Simulation summary

At the HSE06 level, lithium beryllium nitride (LiBeN) in R3m shows a HSE06 bulk modulus of 119 GPa, a HSE06 shear modulus G of 100 GPa and a Young's modulus E from the HSE06 hybrid functional of 235 GPa.
At the HSE06 level, sodium copper oxide (NaCuO) in P4/mmm shows a HSE06 bulk modulus of 63 GPa, a HSE06 shear modulus G of 37 GPa and a Young's modulus E from the HSE06 hybrid functional of 92 GPa.